DFT results

formula  symmetry  system  theory  result
MgScZnIn  F-43m  lithium incorporated on the magnesium sublattice, substituted fraction x = 1/8  r2SCAN+SOC  average DOS within approximately ±0.4 eV of the Fermi level 0.335 states/eV per atom
Ba4GeP  Fddd  -  LDA  average DOS within approximately ±0.4 eV of the Fermi level 1.021 states/eV per atom
MnAl  Pm-3m  Be substituting for Mn, 6.25% Be  HISS  average DOS within approximately ±0.4 eV of the Fermi level 0.273 states/eV per atom; spin polarization near E_F -45.89 %; net μ_spin per cell 55.02 μB; maximum local spin moment 4.088 μB
SrCa2Zn2Ga2  R-3m  neutral Ga interstitial, 28-atom cell  PBEsol  average DOS within approximately ±0.4 eV of the Fermi level 0.419 states/eV per atom